Simulation summary

DFT-PBEsol run on Al1 Ni2 Si2 in P-3m1 (remark: without LO-TO splitting) finished: top optical phonon = 411 cm-1
DFT-PBEsol run on C2 Nb1 W2 in R-3m finished: lowest optical phonon at the zone centre (negative if imaginary) = 94.79 cm⁻¹